First-principles data

optB86b-vdW run on (100)-oriented monoclinic Ni2Si2TiW surface (space group No. 11), slab thickness = 12.1 Å finished: WF = 3.25 eV
DFT (PBEsol) run on (001)-oriented monoclinic AgCu surface (space group No. 11), slab thickness = 12.0 Å finished: specific surface energy = 1.32 J/m²
DFT (PBEsol) run on (11-20)-oriented trigonal BaMnO6Pt surface (space group No. 149), slab thickness = 10.2 Å finished: max. atomic spin moment ms = 2.023 Bohr magnetons
HSE06 hybrid DFT run on cubic Fe4HfPd (space group No. 216), Hf_Pd^{×} center, 24-atom cell, μi = μi(pure element) (remark: doubtful: it includes the strain energy of another functional's geometry) finished: E_form = 0.45 eV